Computed values

crystal & case & method & remark & result \\
\hline
Al:Hf$_{0.5}$Zr$_{0.5}$O$_2$ in the antipolar Pbca phase, 6.25 cation% Al, with compensating V_O on 1.56% of O sites & epitaxially strained to the (111) plane of the polar phase at -3% biaxial strain, in its own lowest-energy orientation, single Hf$_{15}$Zr$_{15}$Al$_2$O$_{63}$ SQS & DFT-r2SCAN & not checked against measurements & theoretical band-gap energy (counting any defect levels) 3.99 eV \\
a 4-layer stack of BN in Ab Bc Ab Bc stacking & sites lettered from the bottom, anions in capitals & HSE06 on r2SCAN+rVV10 geometries & not checked against measurements & theoretical band-gap energy 5.68 eV \\
Be-Ge co-doped wurtzite AlN with 4.17% Be and 4.17% Ge on the cation sites & zero pressure, one Al$_{44}$Be$_2$Ge$_2$N$_{48}$ SQS & DFT-r2SCAN & the same calculation in HSE06 missed its lab check & theoretical band-gap energy (counting any defect levels) 4.48 eV \\
Sr-site-substituted SrHfO$_3$ in the perovskite structure (1 Mg per 8 f.u.) & stress-free, space group Pm & r2SCAN+rVV10 & not checked against measurements & theoretical band-gap energy 4.75 eV \\
Zn-Ti co-doped wurtzite GaN with 16.7% Zn and 16.7% Ti on the cation sites & unstressed, one Ga$_{32}$Zn$_8$Ti$_8$N$_{48}$ SQS, uniform polarity inversion across the flat-layer hexagonal state & HSE06 on r2SCAN+rVV10 geometries & - & theoretical band-gap energy (at the transition state) 1.94 eV \\
single SnS$_2$ sheet placed on a single polar sheet of CuInP$_2$Se$_6$ & √3×√3 overlayer rotated by 30° on a 1×1 polar layer strained to match it, the polar layer's out-of-plane polarization pointing away from SnS$_2$, which sits on the face lacking Cu & rev-vdW-DF2 with spin-orbit coupling & not checked against measurements & theoretical band-gap energy 0.53 eV \\
anatase TiO2 with 2 Y for Ti and 2 F for O in 8 formula units & lowest arrangement found, stress-free, space group P-1 & DD-PBE0 on r2SCAN+rVV10 geometries & not checked against measurements; the anatase cell is partly reconstructed & theoretical band-gap energy 4.22 eV \\
Hf$_{0.5}$Zr$_{0.5}$O$_2$ in the monoclinic P21/c phase with cation-site fractions of 6.25% Gd and 6.25% Sc and a compensating O-site vacancy fraction of 3.12% & zero pressure, one Hf$_{14}$Zr$_{14}$Gd$_2$Sc$_2$O$_{62}$ SQS & DFT-HSE06 & not checked against measurements; 4f levels left out & theoretical band-gap energy (counting any defect levels) 5.30 eV \\
α-PbO2-type TiO2 with 4 Ga for Ti and 2 O vacancies in 8 formula units & space group P$\bar{1}$, lowest-energy configuration sampled, fully relaxed at zero pressure & HSE06 on r2SCAN+rVV10 geometries & not checked against measurements; the α-PbO2-type cell is probably only metastable; the α-PbO2-type cell is partly reconstructed; the α-PbO2-type cell's phonons weren't tested & theoretical band-gap energy 4.47 eV \\
180° polarization domain wall on (21$\bar{3}$0) in wurtzite-structure GaN & IDB* wall with one kink per 2.5 unit cells, moving by kink propagation, +5% biaxial strain in the basal plane & r2SCAN+rVV10 & not checked against measurements; small changes of the gap are unreliable & theoretical band-gap energy (of a single domain, on the supercell's k-mesh) 1.70 eV; theoretical band-gap energy (with the walls, on the supercell's k-mesh) 1.67 eV; upward shift of the valence band top from its single-domain position 0.02 eV; change in conduction band minimum from the single-domain value 0.00 eV \\
a bilayer of H-MoSTe (S-Mo-Te from the bottom) on WSe2 in AbA CbC stacking & sites lettered from the bottom, anions in capitals, strained to a common lattice & r2SCAN+rVV10 & not checked against measurements & theoretical band-gap energy 0.49 eV \\
Y,Ce-codoped polar orthorhombic (Pca2_1) HfO$_2$ with Y on 6.25% and Ce on 3.12% of the cation sites and compensating vacancies on 1.56% of the O sites & stress-free, single Hf$_{29}$Y$_2$CeO$_{63}$ special quasirandom structure, collective polarization reversal through the Pbcm intermediate with oxygen crossing the cation planes & HSE06 on r2SCAN+rVV10 geometries & - & theoretical band-gap energy (at the transition state) 3.39 eV \\